Calculations on a La substitutional on Y (LaY) in Al$_{2}$Pd$_{4}$YCa [P$\bar{6}$m2] (site fraction 1/4) with SevenNet-0 (machine-learned potential) yield a substitutional energy of 0.27 eV.
Calculations on the neutral P vacancy (VP) (site 3 of 4) in Al$_{5}$P$_{4}$Sb [Cm] (50-atom supercell) with mBEEF yield a net spin magnetization integrated over the cell of 0.997 μ_B and a largest atomic spin magnetic moment of 0.082 μ_B.